DFT results

An ordered monolayer of the alkyne C8H6 (R-C≡CH → RCC* + ½ H2, R = phenyl) on bare Al(111) (3.63 molecules per nm², 1 per cell) was studied in rev-vdW-DF2 (remark: not checked against measurements), where its surface work function prior to functionalisation equals 4.25 eV.